First-principles data

DFT-LDA gives an antiparallel bilayer of HfS2 in AbC CbA stacking (sites lettered from the bottom, anions in capitals) (remark: not checked against measurements) an E − E(AbC AcB) of 47.51 meV per unit cell and an interlayer separation measured between the facing planes of atoms of 3.366 angstrom. rev-vdW-DF2 gives an antiparallel bilayer of PtSe2 midway between AbC AcB and AbC BaC stacking (sites lettered from the bottom, anions in capitals) (remark: not checked against measurements; sensitive to the choice of valence shells) an E − E(AbC AcB) of 30.43 meV per unit cell and an interlayer separation measured between the facing planes of atoms of 2.961 angstrom. rev-vdW-DF2 gives bilayer SnS₂ in the antiparallel AbC CbA configuration (stacking notation starts at the bottom, capitals mark anions) (remark: not checked against measurements; sensitive to the choice of valence shells) an E − E(AbC AcB) of 82.33 meV per unit cell and an interlayer separation measured between the facing planes of atoms of 3.705 angstrom.